r2SCAN+rVV10 run on Hf3 In3 Rh2 [#189] finished: computed VBM–CBM gap = 0.00 eV
HSE06 run on LaMoN2 [P4/mmm] finished: computed VBM–CBM gap = 0.00 eV
HSE06 run on Al1 Ga2 Li3 O6 [#8], (010) facet, 4.6 Å slab finished: computed VBM–CBM gap = 3.95 eV
HSE06 run on Ca2Pd2Au3 [C2/m], (001) surface, 19.2 Å film finished: computed VBM–CBM gap = 0.00 eV